DFT results

When PbHg4S3Se2 (C2/m, #12) (constrained to the PbCd4S3Se2 lattice) is calculated with DFT-HSE06, the calculated energy gap is 0.0 eV.
We ran DFT-PBEsol on Y2TeS (R-3m, #166) and found that its lowest ω_opt(Γ) (< 0 if imaginary) is 125.8 cm^-1.
When In3Ga2N3Sb2 (Imm2, #44) is calculated with TASK, the calculated energy gap is 0.0 eV.
We ran GLLB-SC on HfSiO4 (I4_1/amd, #141) (+1% [001] uniaxial strain) (remark: doubtful: the result may have an error that comes from the set-up or the analysis) and found that its electron effective mass is 1.98 m0.
We ran DFT-HSE06 on Cs2Tl2NiPdSe4 (Pmm2, #25) and found that its calculated lowest direct band-gap energy E_dir is 1.289 eV.
When Li2MgTiS4 (I-4) is calculated with PET-MAD-S 1.6 (machine-learned potential), the B0 is 40 GPa.
We ran optPBE-vdW on TaAs (I41md) (+2% uniaxial strain along [100], other dimensions held) and found that its energy difference ΔE with respect to the unstrained lattice is 5.504 meV/atom and its uniaxial normal stress (compression negative) is 4.965 GPa.
We ran HSE12 on Sc4RhCo2Hg (R-3m, #166) (biaxially strained by -1.2% in the (0001) plane) and found that its net magnetic moment μ is 0.4 Bohr magnetons per atom.
When Mg3HgZn2S6 (P1, #1) (ordering with P1 symmetry, 50% of pairs unlike) is calculated with evGW@r2SCAN, the calculated energy gap is 3.9 eV.
When MgY2S3 (P-3m1, #164) is calculated with DFT-HSE06, the N(E) within ~0.2 eV of EF is 0.230 states/eV per atom.
We ran DFT-HSE06 on Na2InGaTe4 (Pmm2, #25) and found that its mean atomic volume is 36 Å³/atom.
We ran DFT-r2SCAN on AgSeO2F (P2_1/m, #11) and found that its mean atomic volume is 15 Å³/atom.
When U2Co3Al (P6_3/mmc, #194) is calculated with PBEsol+SOC, the calculated energy gap is 0.0 eV.
We ran r2SCAN+SOC on Ti3SbO2 (P-3m1, #164) (pressure: 9 GPa) and found that its mean atomic volume is 12 Å³/atom.
When Pb3VN3 (Cmcm, #63) is calculated with DFT-r2SCAN, the N(E) within ~0.4 eV of EF is 0.288 states/eV per atom.
When CsRbCd2SbAs (Amm2, #38) is calculated with DFT (LDA) (remark: doubtful: it includes the strain energy of another functional's geometry), the energy relative to the Imm2 ordering is -4.333 meV/atom.